Calculated properties

Ba3Ge2Si2 (Immm), Ga_{Si}, sublattice concentration 1/10
functional: r2SCAN
remark: doubtful: the cells may differ in a second way, such as a distortion that only some of them made, so their differences needn't come from the stated change
substitution energy: -0.5 eV

Fe5Ni3Ir3Ga (C2)
functional: PBEsol
mean atomic volume: 12 A^3/atom

Ti8Si2C3N3 (P-3m1), Sn_{Si}, Sn doping level: 25%
functional: HSEsol
DOS near E_F (about ±0.4 eV): 0.239 states/eV per atom

MgY2F8 (C2/m)
functional: HSE06
calculated energy band gap: 9.6 eV

Mn6IrCo (P-6m2), Pd_{Co}, sublattice concentration 1/6
functional: r2SCAN
lattice parameter along the a axis: 5.057 Å
cell parameter along the c axis: 3.966 Å
avg. dopant–NN distance (12 neighbors): 2.574 Å
ΔV/V (per-atom volumes): 0.935 %

Hf5Fe2Au (I4/mcm), Nb_{Hf} (14-fold site), sublattice concentration 1/20
functional: r2SCAN+SOC
DOS near E_F (about ±0.4 eV): 0.833 states/eV per atom

Al2BP3, slab model of the (100) surface, slab thickness of about 7 Å, indexed in the ordered cell, P atoms nearest the surface replaced with As
functional: r2SCAN
calculated smallest direct gap: 0.901 eV

In3Bi3S8 (R-3m), Cd_{In} (6-fold site), sublattice concentration 1/6
functional: WC
remark: doubtful: it includes the strain energy of another functional's geometry
substitution energy: -0.2 eV